Simulation summary

Compound & Symmetry & Case & Theory & Remark & Result & experiment \\
\hline
Sc3AlN4 & R-3m & (11-20) surface, 6.2 Å film & HSE06 & - & theoretical band gap 2.30 eV & - \\
GaAl$_2$As$_3$ & P3m1 & (11$\bar{2}$0) facet, 4.0 Å film & PBEsol & - & surface energy 0.63 J/m² & - \\
Ga & R$\bar{3}$m & (0001) facet, 12.3 Å film & PBEsol & - & work function 4.49 eV & Ga (Cmce): work function 4.16 eV (mean of literature values, surface cleanliness less certain) \\
wurtzite GaAs & P6$_3$mc & Al atom occupying a Ga lattice site (Al$_\text{Ga}$), 1 in 24 & LDA & doubtful: it includes the strain energy of another functional's geometry & substitution energy -0.33 eV & - \\